First-principles data

Task: estimate the transition-state theory on HSE06-D3(BJ)//r2SCAN+rVV10 result for tricarbonyl(trimethylenemethane)ruthenium adsorbed on a-SiO2 (4.1 Si-CH3/nm²) (10 Pa gas pressure, 1.45 nm² cell) (remark: not checked against measurements; one patch of a glass that a learned potential made; the slab may have a lower form).
Answer: log10 of the equilibrium fractional coverage by the intact molecule at 250 °C, ignoring reactions -7.7

Q: What does transition-state theory on r2SCAN+rVV10 give for (cyclopentadienyl)tris(dimethylamido)hafnium adsorbed on a full inhibitor layer of hexafluoroacetylacetone (enol) (bound by Hhfac → C5HO2F6* + ½ H2; 2.7 per nm²) on bare Cu(111) surface (10 Pa gas pressure, 1.48 nm² cell) (remark: not checked against measurements; with estimated vibrations)?
A: The log10 of the equilibrium fractional coverage by the intact molecule at 250 °C, ignoring reactions is -9.5.